Calculated properties

[DFT (PBE)] orthorhombic Ti3Sn: E_form = -0.30 eV per atom
[DFT (PBEsol)] Mg4CaZnCl12, isolated sheet: E_form = -1.88 eV per atom
[DFT (PBE)] LuInO3 (C2/m): E_form = -2.56 eV per atom
[r2SCAN meta-GGA] CdMgSe2 (Pmc2_1) (remark: doubtful: it includes the strain energy of another functional's geometry): E_form = -1.11 eV per atom
[DFT (PBEsol)] SnGeSi4O12 (C222): E_form = -2.36 eV per atom
[PET-OMat-S+D3(BJ) (machine-learned potential)] InGaSSe (R3m): E_form = -0.57 eV per atom
[PBE+D3(BJ)] MnBi2Se2Te2 (R-3m), isolated sheet, 1L: E_form = -0.26 eV per atom
[PET-OMat-S (machine-learned potential)] CoAgCu2Al6 (P3m1): E_form = -0.24 eV per atom